Compound; Space group; Method; Remark; Result
trigonal CdHfN₂; P3m1; DFT (r2SCAN); -; orientationally averaged effective hole mass (harmonic average) 0.391 m_e
BaO2; Cmcm; hybrid DFT (HSE06); doubtful: it relaxed to a cell whose proportions differ from the given one's by over 8%; min. optical phonon freq. at Γ (imag. as negative) 93.60 cm^-1
Mo2CuRh; I4/mmm; MACE-MPA-0 (machine-learned potential); -; "elastic stiffness constant C44 127.4 GPa; Poisson's ratio νH in the Hill approximation 0.355"
tetragonal ZrGaAl; P4/nmm; DFT-PBEsol; -; "min. optical phonon freq. at Γ (imag. as negative) 91.48 cm^-1; 300 K lattice-scattering resistivity in the basal plane 26.08 μΩ·cm; ρph(300 K) along c 22.65 μΩ·cm; electron-phonon coupling strength λ 0.323; electron mean free path λ (300 K) 8.346 nm"
rhombohedral SrPbTe₂; R-3m; RPA@r2SCAN; -; formation energy per atom -1.2 eV/atom
tetragonal Ta₃RuCd₂; P4/mmm; r2SCAN+D3(BJ); -; calculated band-gap energy 0.0 eV
tetragonal V₃Te₂; I4/mmm; hybrid DFT (HSE06); -; calculated band-gap energy 0.0 eV
orthorhombic LaYMn₂Co₂Sb₄; C222; PBEsol+SOC; -; calculated band-gap energy 0.0 eV